the second intermediate in the aqueous cleavage of the Si-O bond of Si(CF3)(OH)2-OSiH3 (a cluster model of a low-k film or a silane's monolayer) by H3PO4, 3 further explicit waters, etchant at 1 mol/L, associative path; at this point: adduct; B3LYP-D4/C-PCM; interatomic distance r(Si-O) for the bond to the departing group: 1.900 angstrom
2nd TS of Si-O scission in SiO2 wet etching (etchant H3PO4, water solvent, cluster model SiF3-OSiH3), 2 further explicit waters, etchant at 1 mol/L, associative path; at this point: Si-O forms; B3LYP-D4/C-PCM; interatomic distance r(Si-O) for the bond to the departing group: 1.681 angstrom; magnitude of the imaginary vibrational frequency: 79 cm-1; forming Si–O bond distance: 2.963 angstrom; entering group–reaction centre–leaving group angle: 72 degrees
solvated second intermediate (INT2) in F⁻ cleavage of the Si-O bond of cluster SiF3-OSiH3 (SiO2 model) in aqueous solution, 1 further explicit water, etchant at 1 mol/L, associative path; at this point: adduct; B3LYP-D4/C-PCM; interatomic distance r(Si-O) for the bond to the departing group: 1.696 angstrom
second transition state in the aqueous cleavage of the Si-O bond of Si-OH at a corner of the cage Si4O6, whose other corners bear H (a cluster model of SiO2) by water, 3 further explicit waters, in pure water, associative path; at this point: H transfer; B3LYP-D4/C-PCM; interatomic distance r(Si-O) for the bond to the departing group: 1.673 angstrom; magnitude of the imaginary vibrational frequency: 397 cm-1
1st TS of Si-O scission in SiO2 wet etching (etchant HF, water solvent, cluster model Si(OH)F2-OSiH3), 6 further explicit waters, etchant at 1 mol/L, associative path; at this point: Si-F forms; B3LYP-D4/C-PCM; interatomic distance r(Si-O) for the bond to the departing group: 1.606 angstrom; magnitude of the imaginary vibrational frequency: 116 cm-1; forming Si–F bond distance: 2.350 angstrom; entering group–reaction centre–leaving group angle: 82 degrees
third transition state in the aqueous cleavage of the Si-O bond of Si(OSiH3)3-OH (a cluster model of SiO2) by HO2⁻ (keeping its O-O bond), 3 further explicit waters, etchant at 1 mol/L, associative path; at this point: Si-O breaks; B3LYP-D4/C-PCM; interatomic distance r(Si-O) for the bond to the departing group: 2.213 angstrom; magnitude of the imaginary vibrational frequency: 108 cm-1
intermediate formed in water when OH⁻ cleaves the Si-O bond of Si(CH3)(OH)2-OSiH3 (cluster model of a low-k organosilicate), 6 further explicit waters, etchant at 1 mol/L, associative path; at this point: adduct; B3LYP-D4/C-PCM; interatomic distance r(Si-O) for the bond to the departing group: 1.853 angstrom
second intermediate in the aqueous cleavage of the Si-O bond of Si(OH)3-OH by acid hydrolysis with H3O⁺, 6 further explicit waters, etchant at 1 mol/L, associative path; at this point: adduct; B3LYP-D4/C-PCM; interatomic distance r(Si-O) for the bond to the departing group: 1.955 angstrom
third intermediate in the aqueous cleavage of the Si-O bond of Si(OH)3-OH by H2PO4⁻, 3 further explicit waters, etchant at 1 mol/L, associative path; at this point: adduct; B3LYP-D4/C-PCM; interatomic distance r(Si-O) for the bond to the departing group: 1.970 angstrom
the second intermediate in the aqueous cleavage of the Si-O bond of SiF-O at a corner of the prism Si6O9, on the edge between its two triangles, whose other corners bear H (a cluster model of SiO2) by water, 3 further explicit waters, in pure water, associative path; at this point: adduct; B3LYP-D4/C-PCM; interatomic distance r(Si-O) for the bond to the departing group: 1.674 angstrom
water-solvated Si(C2H5)(CH3)2-OSiH3, starting species, no attack yet on the dash-marked bond; B3LYP-D4/C-PCM; interatomic distance r(Si-O) for the bond to the departing group: 1.673 angstrom
intermediate in the aqueous cleavage of the Si-O bond of Si(CH3)2-O in the ring Si(CH3)2O(SiH2O)3 (a cluster model of a low-k organosilicate) by acid hydrolysis with H3O⁺, 3 further explicit waters, etchant at 1 mol/L, associative path; at this point: adduct; B3LYP-D4/C-PCM (remark: a structure keeps a stray imaginary mode); interatomic distance r(Si-O) for the bond to the departing group: 2.087 angstrom
product complex of the gas-phase ligand exchange Ni(dmap)2 + SiH(CH3)3 → NiH(dmap) + Si(CH3)3(OCH(CH2N(CH3)2)(CH3)), singlet; dmap: 1-dimethylamino-2-propoxide; ωB97X-D3(BJ); Si-O bond distance (bond that forms during the reaction): 1.66 angstrom; Mayer bond order of the new Si–O bond made by the reaction: 1.09
third transition state in the aqueous cleavage of the Si-O bond of Si(OH)2-O in the ring Si(OH)2O(SiH2O)3 (a cluster model of SiO2) by H3PO4 with H3O⁺, 3 further explicit waters, etchant at 1 mol/L, its parts already together, associative path; at this point: Si-O breaks and 2 H transfers; B3LYP-D4/C-PCM; interatomic distance r(Si-O) for the bond to the departing group: 1.871 angstrom; magnitude of the imaginary vibrational frequency: 598 cm-1
third transition state in the aqueous cleavage of the Si-O bond of Si(OH)2-O in the ring Si(OH)2O(SiH2O)4 (a cluster model of SiO2) by two HF, 3 further explicit waters, etchant at 1 mol/L, its parts already together, associative path; at this point: Si-O breaks; B3LYP-D4/C-PCM (remark: a structure keeps a stray imaginary mode); interatomic distance r(Si-O) for the bond to the departing group: 2.206 angstrom; magnitude of the imaginary vibrational frequency: 114 cm-1
the second transition state in the aqueous cleavage of the Si-O bond of Si(OSiH3)2(O⁻)-OSiH3 (a cluster model of SiO2 in an alkali) by F⁻, 3 further explicit waters, etchant at 1 mol/L, associative path; at this point: Si-O forms and Si-O breaks; B3LYP-D4/C-PCM (remark: a structure keeps a stray imaginary mode; continuum solvation is poor at so high a charge); interatomic distance r(Si-O) for the bond to the departing group: 2.290 angstrom; magnitude of the imaginary vibrational frequency: 163 cm-1